Computed values

- Na2SiAs2 in Ibam: DFT (r2SCAN) c-axis hole effective mass 0.71 m₀, hole eff. mass (a direction) 1.5 m₀, hole effective mass along b 6.4 m₀
- Ca2LaAgF8 in I4/mmm: DFT (r2SCAN) m* of holes parallel to the (001) plane 10 m₀
- CdNiCl4 in C2/m: r²SCAN+U+rVV10 hole effective mass along b 1.4 m₀, hole eff. mass (a direction) 3.5 m₀, effective hole mass along the ab-plane normal 14 m₀
- CaLa2VO6 in P21/c: r²SCAN+U hole effective mass along b 4.0 m₀, hole mass 22° off [101] 5.8 m₀, hole mass 13° off [10−1] 31 m₀
- ReC2O2I2 in R-3: r²SCAN+rVV10 m* of holes parallel to the (001) plane 3.7 m₀, c-axis hole effective mass 13 m₀
- Ga(SO4)F in P-1: DFT (r2SCAN) hole effective mass at 10° from the a axis 2.4 m₀, hole mass 10° off [1−1−1] 5.7 m₀, m_h* (18° from b*) 35 m₀
- Cs2Co2PdSe4 in Fmmm: r²SCAN+rVV10 hole effective mass along b 2.4 m₀, hole eff. mass (a direction) 6.5 m₀, c-axis hole effective mass 28 m₀
- Cs2PoO3 in P321: r²SCAN+rVV10 m* of holes parallel to the (001) plane 7.2 m₀, c-axis hole effective mass 2.3 m₀
- Sr2CeThAs4 in P2/m: r²SCAN+rVV10 hole effective mass along b 0.71 m₀, m* of holes at 9° from the normal to (100) 0.82 m₀, valence-band hole effective mass at an angle of 9° to c 1.2 m₀
- Gd3Lu13O24 in C2: DFT (r2SCAN) hole effective mass along b 4.1 m₀, hole effective mass at 5° from the a axis 4.2 m₀, hole effective mass at 5° from the c* axis 4.8 m₀
- SrScO(BO3) in Pnma: DFT (r2SCAN) hole eff. mass (a direction) 1.2 m₀, c-axis hole effective mass 3.2 m₀, hole effective mass along b 6.5 m₀
- Rb2Ag4S3 in C2/m: DFT (r2SCAN) hole effective mass along b 0.18 m₀, c-axis hole effective mass 1.3 m₀, hole effective mass perpendicular to the bc plane 9.6 m₀
- Be2GeCl6 in C2/c: DFT (r2SCAN) m* of holes at 10° from the normal to (100) 1.0 m₀, hole effective mass along b 2.9 m₀, valence-band hole effective mass at an angle of 10° to c 5.8 m₀
- RbCdSbF6 in P3: DFT (r2SCAN) m* of holes parallel to the (001) plane 11 m₀, c-axis hole effective mass 5.0 m₀
- Mg2ZnMoN4 in I-42m: DFT (r2SCAN) m* of holes parallel to the (001) plane 1.2 m₀, c-axis hole effective mass 1.8 m₀
- NH4LaCl4 in I41/a: DFT (r2SCAN) m* of holes parallel to the (001) plane 3.4 m₀, c-axis hole effective mass 0.75 m₀